Computed values

[PBEsol] α-cristobalite SiO2(101) slab bearing 4.9 single silanols (≡Si-OH) per square nanometer of surface, band of the torsion of OH bonded to Si (one mode per cell) at the reacting site after the step Ge-O-H* + HfCl4 → Ge-O-HfCl3* + HCl (earlier: GeCl4 binds at O-H and loses Cl as HCl, then H2O replaces the grafted group's Cl with OH, releasing HCl (three times)), 1.6 nm² supercell (remark: not checked against measurements; the product may have lower forms; less sure, as it couples to atoms that were held; rough, from few k-points): infrared intensity (per cell, summed over both in-plane directions) = 58 km/mol
[PBEsol] H/Si(110) (H-capped everywhere but the reacting site), band of the Si-H stretch of SiH bonded to three Si (4 modes per cell) at the reacting site after the step SnCl4(g) → SnCl3* + Cl* (at two bonded surface atoms (bare Si and bare Si)), 1.3 nm² supercell (remark: not checked against measurements; the product may have lower forms): infrared intensity (per cell, field normal to the surface) = 8.0 km/mol
[r2SCAN+rVV10] uncovered (0001) face of ruthenium, band of the W-C stretch of C bonded to O, two Ru and W (mixed with the W-C stretch of C bonded to O and W; one mode per cell) at the reacting site after the step W(CO)5* → W(CO)4* + CO* (earlier: W(CO)6 dissociates at its bond to CO), 1.0 nm² supercell (remark: not checked against measurements; the product may have lower forms): infrared intensity (per cell, field normal to the surface) = 1.7 km/mol
[PBEsol] uncovered (111) face of iridium, band of the Ir-C stretch of CH2 bonded to C and Ir (one mode per cell) at the reacting site after the step ZnEt2 → ZnEt* + Et*, 1.0 nm² supercell (remark: not checked against measurements; the product may have lower forms): infrared intensity (per cell, field normal to the surface) = 0.1 km/mol